Computed values

Q: What does r2SCAN+rVV10 give for the P21/c monoclinic phase of HfO₂ with Al dopants on 6.25% of cation sites and Ta co-dopants on 6.25% (fully relaxed, single Hf₂₈Al₂Ta₂O₆₄ SQS)?
A: The mean Bader charge of Al is 2.60 e, the mean Bader charge of Hf is 2.72 e, the mean Bader charge of Ta is 3.04 e and the mean Bader charge of O is -1.37 e.

Q: What does DFT-r2SCAN give for the 10 non-hydroxyl O atoms (those within 4 Å of the defect) at interstitial H (charge +1; as a hydroxyl; nearest metals In at 2.4 Å, In at 2.4 Å, In at 2.8 Å, In at 2.9 Å and In at 3.3 Å) in amorphous In₂O₃ (a-In₂O₃) (remark: not checked against measurements; a learned potential made the glass; without the cell's charged background, about 0.2 eV higher per unit of positive charge)?
A: The mean initial-state O 1s binding-energy shift (relative to the same atoms without the defect) is 0.09 eV.

Q: What does harmonic transition-state theory on r2SCAN+rVV10//rev-vdW-DF2 give for MoOCl₄* dissociation to MoOCl₃* + Cl* on B/Mo(110) with 23.2 B atoms/nm² (slab cell with a surface area of 1.12 nm²) (remark: the same calculation in rev-vdW-DF2 missed its lab check on clean surfaces' barriers; an adsorbed state may be short-lived)?
A: The log10 of the forward rate constant in s⁻¹ (200 °C) is 9.6, the log10 of the forward rate constant in s⁻¹ (300 °C) is 10.1 and the log10 of the forward rate constant in s⁻¹ (400 °C) is 10.4.

Q: What does DFT-r2SCAN give for N on O's site with added H near the interface of amorphous Al2O3 on amorphous InGaZnO4 (2.5 Å into the amorphous InGaZnO4 from interface 1) (remark: one site in one model; includes a wider rearrangement of the stack; not checked against measurements)?
A: The binding energy (positive if bound) relative to a free H atom (charge +1 before and after) is 3.66 eV.